According to GGA-PBE, Sr3TiMoO7 in I4mm has an enthalpy of formation of -2.80 eV per atom.